Simulation summary

parallel bilayer of GaSe-type AlS on GaS in AbbA BccB stacking, registry given bottom first, anions in caps, strained to a shared lattice constant a by r2SCAN+rVV10 (remark: not checked against measurements) => interlayer spacing between the facing atomic planes 3.231 Å, electrostatic potential step (vacuum above minus below) 28.2 mV, interlayer shear mode of rigid layers 17.8 cm-1, interlayer breathing mode of rigid layers 34.4 cm-1, electron transfer from the lower layer to the upper -0.48 ×10¹² cm⁻²
a bilayer of α-In2Se3-type In2Te3 (fourfold side down) in AbBcA CbBaC stacking, sites lettered from the bottom, anions in capitals by r2SCAN+rVV10 (remark: rough, as the gap is nearly or fully closed; a layer's own planes slip at some shifts, so it may keep its form only by symmetry) => interlayer spacing between the facing atomic planes 3.303 Å, interlayer shear mode of rigid layers 10.9 cm-1, interlayer breathing mode of rigid layers 17.7 cm-1
a bilayer of α-In2Se3-type Al2Te3 (fourfold side up) on α-In2Se3-type Al2Te3 (fourfold side down) in AbBcA BcAaB stacking, sites lettered from the bottom, anions in capitals by LDA (remark: not checked against measurements) => interlayer spacing between the facing atomic planes 3.185 Å, interlayer shear mode of rigid layers 14.6 cm-1, interlayer breathing mode of rigid layers 21.8 cm-1
bilayer of GaSe-type In2SeTe (Se-In-In-Te from the bottom) in AbbA BccB stacking, stacking written from the bottom layer up, anion sites capitalized by LDA (remark: not checked against measurements) => interlayer spacing between the facing atomic planes 2.934 Å, electrostatic potential step (vacuum above minus below) 414.8 mV, interlayer shear mode of rigid layers 14.7 cm-1, interlayer breathing mode of rigid layers 23.8 cm-1